We ran PET-OMat-S (machine-learned potential) on FeNi2Pt in Pmmm and found that its volume is 12.4 Å³ per atom.
We ran rev-vdW-DF2 on BN (boron nitride) in Fmm2 (at 2 GPa) and found that its longest distance from N to its first shell of neighbours is 1.447 Å and its change in volume is -4.610 %.
When CuPt-ordered InAlP2 (-4.5% biaxial (0001) strain at constant perpendicular cell length) is calculated with PBEsol+D3(BJ), the energy relative to the unstrained cell is 61.00 meV/atom and the mean in-plane stress, positive in tension is -10.49 GPa.
We ran r²SCAN on CdMnSeTe in Cm and found that its volume is 30.1 Å³ per atom.